1. C3 Ge2 Si3 (Amm2), neutral Si-site vacancy (VSi) (3-fold site), 32-atom host supercell: v2-sregTM density of states within about 0.4 eV of the Fermi level 0.109 states/eV per atom
2. Ca2 P3 Pt7 Sc1 (I-4m2), neutral Sc-on-Pt antisite (ScPt) (site 2 of 4), 26-atom host supercell: rev-vdW-DF2 density of states within about 0.4 eV of the Fermi level 0.355 states/eV per atom
3. Co1 Ge1 Hf1 (P4/nmm): r2SCAN-L density of states within about 0.4 eV of the Fermi level 0.669 states/eV per atom
4. Ag2 Au2 Ga1 Sn7 (P1), mid pair: rev-vdW-DF2 density of states within about 0.4 eV of the Fermi level 0.431 states/eV per atom
5. Mo7 W5 (C2/m), Nb-for-W substitution (NbW) (next to 6 Mo and 2 W), 1 in every 15 substituted: r2SCAN+rVV10 (remark: doubtful) density of states within about 0.4 eV of the Fermi level 0.488 states/eV per atom
6. V5Mo (P-3m1), Nb substituting for V (site 1 of 3), 1 in 30: r2SCAN density of states within about 0.4 eV of the Fermi level 1.339 states/eV per atom
7. C2 Hf4 Si1 (P2_1/m): HISS density of states within about 0.4 eV of the Fermi level 0.284 states/eV per atom
8. Ca2 In1 Rh4 Sb3 (P-4m2): r2SCAN density of states within about 0.4 eV of the Fermi level 0.554 states/eV per atom
9. Al2 Cr1 Cu1 Pt2 Ti2 (P-4m2), Zr-for-Ti substitution (ZrTi), 1 in every 8 substituted: vdW-DF2 density of states within about 0.4 eV of the Fermi level 0.524 states/eV per atom
10. Ni3 Se4 V1 (P-43m), Mn-for-vanadium substitution (Mn_V), 1 in every 4 substituted: AM05 density of states within about 0.4 eV of the Fermi level 0.860 states/eV per atom, spin polarisation near the Fermi level -4.27 %, net spin moment of the cell 3.104 μB, largest spin moment on one atom 1.550 μB
11. ordered CdSn2Se0.5S2.5 (Amm2): rev-vdW-DF2 density of states within about 0.4 eV of the Fermi level 0.093 states/eV per atom, energy of mixing from CdSn2S3 and CdSn2Se3 in the I4/mmm structure 6.965 meV/atom
12. Pt2 Rh1 Sc1 (P4/mmm), W-for-Sc substitution (WSc), 1 in every 8 substituted: LDA (VWN) density of states within about 0.4 eV of the Fermi level 0.725 states/eV per atom
13. Al11 Co1 (P-3m1), Ni-for-Co substitution (NiCo), 1 in every 4 substituted: PBEsol density of states within about 0.4 eV of the Fermi level 0.483 states/eV per atom, spin polarisation near the Fermi level -4.79 %
14. Li1 O6 Ru1 Sr2 (P2_1/c), K-for-Sr substitution (KSr), 1 in every 8 substituted: PBEsol density of states within about 0.4 eV of the Fermi level 0.457 states/eV per atom, net spin moment of the cell 0.000 μB, largest spin moment on one atom 0.000 μB
15. Au1 Ni4 Tb1 (F-43m), neutral Tb-site vacancy (VTb), 24-atom host supercell: PBEsol+SOC density of states within about 0.4 eV of the Fermi level 1.890 states/eV per atom, net spin moment of the cell 23.09 μB, largest spin moment on one atom 5.827 μB, largest orbital moment on one atom, in size 1.242 μB
16. Ba1 Cd2 (Imma): HSEsol density of states within about 0.4 eV of the Fermi level 0.644 states/eV per atom